Simulation summary

With PW91, we obtain for eta-Cu$_{2}$In (No. 194) an E$_{form}$ of 0.11 eV/atom. In experiments on it, the formation enthalpy is -0.0829 eV/atom (η).